Calculated properties

| compound | symmetry | system | method | remark | surface energy [J/m²] |
|---|---|---|---|---|---|
| (10-10) NaHg2 surface | P6/mmm | 13.5-Å-thick slab | r²SCAN | doubtful: it includes the strain energy of another functional's geometry | 0.54 |